Computed values

We ran r2SCAN+rVV10 shifted to the HSE06 gap on Ag₃InTiTe₄ [P4̄3m, no. 215] and found that its refractive index extrapolated to infinite wavelength is 3.06, its optical permittivity ε_opt is 9.37, its optical constant n at 589 nm is 4.35, its photon energy hν at the 1 per micron onset of direct absorption is 1.90 eV, its calculated absorption edge offset above Eg is 0.05 eV and its photon energy hν at the 10 per micron onset of direct absorption is 2.00 eV.
We ran r2SCAN+rVV10 shifted to the HSE06 gap on C₁₈H₁₆N₂O [P1̄, no. 2] and found that its refractive index extrapolated to infinite wavelength is 1.90, its optical permittivity ε_opt is 3.59, its optical constant n at 589 nm is 2.02, its optical birefringence (λ → ∞) is 0.613, its birefringence at a wavelength of 589 nm is 0.836 and its photon energy hν at the 1 per micron onset of direct absorption is 3.06 eV.
We ran r2SCAN+U shifted to the HSE06 gap on Ba₂CoF₆ [P1̄, no. 2] and found that its refractive index extrapolated to infinite wavelength is 1.58, its optical permittivity ε_opt is 2.49, its optical constant n at 589 nm is 1.59, its optical birefringence (λ → ∞) is 0.002, its birefringence at a wavelength of 589 nm is 0.001 and its Abbe's number is 81.
When Sc₂IrO₆ [P4₂/mnm, no. 136] is calculated with r2SCAN shifted to the HSE06 gap, the refractive index extrapolated to infinite wavelength is 2.70, the optical permittivity ε_opt is 7.30, the optical constant n at 589 nm is 3.32, the optical birefringence (λ → ∞) is 0.108, the birefringence at a wavelength of 589 nm is 0.277 and the photon energy hν at the 1 per micron onset of direct absorption is 1.60 eV.
When Ga₂AsSe₄ [P4/nnc, no. 126] is calculated with r2SCAN+rVV10 shifted to the HSE06 gap, the refractive index extrapolated to infinite wavelength is 3.04, the optical permittivity ε_opt is 9.25, the optical constant n at 589 nm is 3.54, the optical birefringence (λ → ∞) is 0.336, the birefringence at a wavelength of 589 nm is 0.652 and the photon energy hν at the 1 per micron onset of direct absorption is 2.33 eV.
We ran r2SCAN shifted to the HSE06 gap on Na4Sc3AlS8 [R-3m] and found that its refractive index extrapolated to infinite wavelength is 2.33, its optical permittivity ε_opt is 5.44, its optical constant n at 589 nm is 2.48, its optical birefringence (λ → ∞) is 0.167, its birefringence at a wavelength of 589 nm is 0.235 and its photon energy hν at the 1 per micron onset of direct absorption is 2.87 eV.
When Na₃Sr₂UTe₆ [C2/m, no. 12] is calculated with r2SCAN+rVV10 shifted to the HSE06 gap, the refractive index extrapolated to infinite wavelength is 2.64, the optical permittivity ε_opt is 6.99, the optical constant n at 589 nm is 2.68, the optical birefringence (λ → ∞) is 0.060, the birefringence at a wavelength of 589 nm is 0.223 and the photon energy hν at the 1 per micron onset of direct absorption is 1.46 eV.
When κ-Na₂Si₂O₅ is calculated with r2SCAN shifted to the HSE06 gap, the refractive index extrapolated to infinite wavelength is 1.51, the optical permittivity ε_opt is 2.28, the optical constant n at 589 nm is 1.52, the optical birefringence (λ → ∞) is 0.018, the birefringence at a wavelength of 589 nm is 0.019 and the Abbe's number is 73. Experimentally, Na2Si2O5 (amorphous) has a refractive index of 1.51 (at 546.1 nm).